First-principles data

At the r2SCAN+rVV10 level, Pm-3m LaPd3(110) on Pnma LaYO3(100) shows a minimum distance across the interface d$_{min}$ of 2.18 Å and an interfacial dipole shift of 0.526 eV.

At the r2SCAN+rVV10 level, P63/mmc Zn(0001) on I-42d AgInTe2(110) shows a minimum distance across the interface d$_{min}$ of 2.72 Å and an interfacial dipole shift of -0.575 eV.

At the r2SCAN+rVV10 level, Fm-3m Pd(111) on C2/c GdNbO4(110), fit 2 shows a minimum distance across the interface d$_{min}$ of 2.08 Å and an interfacial dipole shift of 1.63 eV.

At the r2SCAN+rVV10 level, trigonal PtSe$_{2}$(0001)/orthorhombic Sr$_{3}$P$_{4}$(010) shows a minimum distance across the interface d$_{min}$ of 2.41 Å and an interfacial dipole shift of 1.76 eV.

According to r2SCAN+rVV10, fcc Cu(100)/orthorhombic RbO(011) has a minimum distance across the interface d$_{min}$ of 3.37 Å and an interfacial dipole shift of 2.84 eV.

At the r2SCAN+rVV10 level, CsCl-type TmTl(110)/cubic Rb$_{2}$Te(110), fit 3 shows a minimum distance across the interface d$_{min}$ of 3.05 Å and an interfacial dipole shift of 2.02 eV.

According to r2SCAN+rVV10, Fm-3m TiN(100) on F-43m BP(100) has a minimum distance across the interface d$_{min}$ of 1.46 Å and an interfacial dipole shift of -1.84 eV.

According to r2SCAN+rVV10, cubic LaH$_{2}$(111)/triclinic In$_{4}$Sn$_{3}$O$_{12}$(001) has a minimum distance across the interface d$_{min}$ of 1.91 Å and an interfacial dipole shift of -2.10 eV.

At the r2SCAN+rVV10 level, Fm-3m ZrN(100) on P63mc CdSe(11-20) shows a minimum distance across the interface d$_{min}$ of 2.80 Å and an interfacial dipole shift of -2.31 eV.

According to r2SCAN+rVV10, Fm-3m Pd(100) on Ia-3 Sc2O3(110) has a minimum distance across the interface d$_{min}$ of 2.08 Å and an interfacial dipole shift of 1.46 eV.

According to r2SCAN+rVV10, CsCl-type NdCd(110)/hexagonal BN(0001) has a minimum distance across the interface d$_{min}$ of 2.91 Å and an interfacial dipole shift of 1.52 eV.

According to r2SCAN+rVV10, Pnnm CuSe2(001) on Pmn21 Cu3PSe4(110) has a minimum distance across the interface d$_{min}$ of 2.37 Å and an interfacial dipole shift of 0.421 eV.

According to r2SCAN+rVV10, I-42d SiO2(101) on R-3m KLaS2(0001) has a minimum distance across the interface d$_{min}$ of 2.51 Å.

According to r2SCAN+rVV10, cubic Ir(100)/monoclinic SrNb$_{2}$O$_{6}$(010), fit 4 has a minimum distance across the interface d$_{min}$ of 1.98 Å and an interfacial dipole shift of 1.66 eV.

At the r2SCAN+rVV10 level, P63/mmc Hf(0001) on I-42d CdSiAs2(110) shows a minimum distance across the interface d$_{min}$ of 2.60 Å and an interfacial dipole shift of 0.309 eV.

According to r2SCAN+rVV10, fcc Cu(100)/tetragonal Ba$_{4}$As$_{2}$O(001) has a minimum distance across the interface d$_{min}$ of 2.69 Å and an interfacial dipole shift of 2.37 eV.

At the r2SCAN+rVV10 level, I4/mcm W5Si3(110) on Pbam Bi2Al4O9(010) shows a minimum distance across the interface d$_{min}$ of 1.75 Å and an interfacial dipole shift of 0.608 eV.

According to r2SCAN+rVV10, P63/mmc La(0001) on R-3 Y6WO12(11-20) has a minimum distance across the interface d$_{min}$ of 2.29 Å and an interfacial dipole shift of 2.60 eV.

At the r2SCAN+rVV10 level, Fm-3m Au(110) on P-62m SrP(10-10) shows a minimum distance across the interface d$_{min}$ of 2.37 Å and an interfacial dipole shift of 2.11 eV.

According to r2SCAN+rVV10, orthorhombic PdSi(011)/tetragonal ZnF$_{2}$(101) has a minimum distance across the interface d$_{min}$ of 1.64 Å and an interfacial dipole shift of 0.418 eV.

According to r2SCAN+rVV10, bcc Cr(100)/cubic RuSi(100) has a minimum distance across the interface d$_{min}$ of 2.41 Å and an interfacial dipole shift of -0.908 eV.

At the r2SCAN+rVV10 level, fcc Rh(110)/zircon-type HfSiO$_{4}$(101) shows a minimum distance across the interface d$_{min}$ of 2.11 Å and an interfacial dipole shift of 0.892 eV.

At the r2SCAN+rVV10 level, cubic Fe(110)/tetragonal CuGaSe$_{2}$(110) shows a minimum distance across the interface d$_{min}$ of 2.39 Å and an interfacial dipole shift of 0.747 eV.

According to r2SCAN+rVV10, α-Al(100)/spinel Mg$_{2}$GeO$_{4}$(110) has a minimum distance across the interface d$_{min}$ of 1.76 Å and an interfacial dipole shift of 0.273 eV.

According to r2SCAN+rVV10, fcc Cu(100)/monoclinic Al$_{2}$Ge$_{2}$O$_{7}$(100) has a minimum distance across the interface d$_{min}$ of 1.93 Å and an interfacial dipole shift of -2.62 eV.

At the r2SCAN+rVV10 level, Fm-3m TiN(100) on F-43m LuNiSb(110) shows a minimum distance across the interface d$_{min}$ of 2.41 Å and an interfacial dipole shift of -1.03 eV.

At the r2SCAN+rVV10 level, face-centered cubic Ag(100)/rhombohedral NaErS$_{2}$(10$\bar{1}$4), fit 2 shows a minimum distance across the interface d$_{min}$ of 2.65 Å and an interfacial dipole shift of 0.950 eV.

According to r2SCAN+rVV10, Fm-3m Al(110) on I-42d AgAlS2(101) has a minimum distance across the interface d$_{min}$ of 2.29 Å and an interfacial dipole shift of -0.665 eV.

According to r2SCAN+rVV10, Pm-3m VRh3(110) on Pnma Sb2S3(101), fit 2 has a minimum distance across the interface d$_{min}$ of 2.21 Å and an interfacial dipole shift of -1.14 eV.

At the r2SCAN+rVV10 level, fcc Pt(111)/monoclinic NbAs$_{2}$(001), fit 2 shows a minimum distance across the interface d$_{min}$ of 2.52 Å and an interfacial contact potential of 1.85 eV.

At the r2SCAN+rVV10 level, orthorhombic CoB(110)/perovskite YScO$_{3}$(001) shows a minimum distance across the interface d$_{min}$ of 1.42 Å and an interfacial dipole shift of 1.90 eV.

According to r2SCAN+rVV10, R-3m Y2C(0001) on P63/mmc MoS2(0001) has a minimum distance across the interface d$_{min}$ of 2.68 Å and an interfacial dipole shift of -0.975 eV.